First-principles data

Compound  Symmetry  Theory  Remark  Hole effective mass (harmonic mean over directions) [mₑ]
Pb3ZrTi2O9  P4/mmm, no. 123  PBE  doubtful  1.669